gaseous MnI(CO)3, name: tricarbonyliodomanganese by PBE0-D3(BJ)//ωB97X-D3(BJ) (remark: not checked against measurements; a ground state's spin is unsure) => adiabatic ionisation energy 7.10 eV, electron affinity E(optimized neutral) − E(optimized anion) 2.31 eV
gaseous CoCl(NH2), name: amidochlorocobalt by r2SCAN-D4//ωB97X-D3(BJ) (remark: not checked against measurements; an electronic state is unsure; a ground state's spin is unsure) => adiabatic ionisation energy 8.91 eV
gaseous CoCl(py), name: chloro(pyridine)cobalt by ωB97M-V//ωB97X-D3(BJ) (remark: not checked against measurements) => adiabatic ionisation energy 6.90 eV
gaseous PH3, name: phosphine by CCSD(T)//ωB97X-D3(BJ) (remark: not checked against measurements) => adiabatic ionisation energy 9.81 eV
gaseous SbH(OMe), name: hydrido(methoxo)antimony by ωB97M-V//ωB97X-D3(BJ) (remark: not checked against measurements) => adiabatic ionisation energy 7.72 eV
gaseous TiF4(OH2), name: aquatetrafluorotitanium by PBE0-D3(BJ)//ωB97X-D3(BJ) (remark: not checked against measurements; DFT may falsely share the charge between the ion's pieces) => adiabatic ionization potential (cation consists of loosely bound fragments) 11.62 eV
gaseous GaI, name: gallium monoiodide by ωB97M-V//ωB97X-D3(BJ) (remark: not checked against measurements; the ion may have a lower form) => adiabatic ionisation energy 9.08 eV
gaseous WCl2(OH), name: dichloro(hydroxo)tungsten by CCSD(T)//ωB97X-D3(BJ) (remark: not checked against measurements; a ground state's spin is unsure) => adiabatic ionisation energy 7.69 eV, electron affinity E(optimized neutral) − E(optimized anion) 1.36 eV, vertical detachment energy of the anion 1.44 eV
gaseous Ru(MeCp)2, name: bis(methylcyclopentadienyl)ruthenium by B2GP-PLYP-D3(BJ)//ωB97X-D3(BJ) (remark: not checked against measurements) => adiabatic ionisation energy 7.07 eV
gaseous VCl2(NHMe), name: dichloro(methylamido)vanadium by ωB97M-V//ωB97X-D3(BJ) (remark: not checked against measurements) => adiabatic ionisation energy 8.33 eV
gaseous CH3CFCH3 by ωB97M-V//ωB97X-D3(BJ) (remark: not checked against measurements) => adiabatic ionisation energy 6.97 eV
gaseous SnCl3(NiPr2), name: trichloro(diisopropylamido)tin by B2GP-PLYP-D3(BJ)//ωB97X-D3(BJ) (remark: not checked against measurements; the ion is at best metastable) => adiabatic ionisation energy 7.96 eV